First-principles data

rhombohedral Co3Ga2In2 (space group R-3m) (biaxial ε∥ = +1.5%, (10-10) plane) was studied in PET-OMat-S (machine-learned potential), where its E_strain equals 3.929 meV atom⁻¹ and its average in-plane stress (tensile positive) equals 2.711 GPa.

monoclinic FePt3Ni8 (space group P2/m) (biaxial ε∥ = +1.5%, (100) plane) was studied in SevenNet-l3i5 (machine-learned potential), where its E_strain equals 4.677 meV atom⁻¹ and its average in-plane stress (tensile positive) equals 4.025 GPa.

Within PBEsol, trigonal Fe5Sn (space group P-3m1) (biaxial ε∥ = -3%, (0001) plane) (remark: doubtful) is found to have an E_strain of 28.17 meV atom⁻¹.

monoclinic ordered InP0.5As0.5 (space group Pm) (biaxial ε∥ = +1%, (100) plane) was studied in r2SCAN, where its E_strain equals 1.951 meV atom⁻¹ and its average in-plane stress (tensile positive) equals 1.143 GPa.

V3Al (space group Pm-3n) (+0.5% biaxial strain in the (001) plane) was studied in SevenNet-l3i5 (machine-learned potential), where its E_strain equals -7.265 meV atom⁻¹ and its average in-plane stress (tensile positive) equals -4.559 GPa.

Within SevenNet-l3i5 (machine-learned potential), orthorhombic Hf4ZrSnN8 (space group Amm2) ([010] axis strained uniaxially by +2.4%) is found to have an E_strain of 9.119 meV atom⁻¹ and a σ_uniaxial (tensile > 0) of 9.854 GPa.

Within PBEsol, monoclinic Ba4SnGeBi4 (space group Cm) (+2.4% biaxial strain in (010), no Poisson relaxation) is found to have an E_strain of 8.209 meV atom⁻¹ and an average in-plane stress (tensile positive) of 1.504 GPa.

A15 Nb3Si (biaxial ε∥ = +1.2%, (111) plane) was studied in PET-OMat-S (machine-learned potential), where its E_strain equals 3.837 meV atom⁻¹ and its average in-plane stress (tensile positive) equals 3.011 GPa.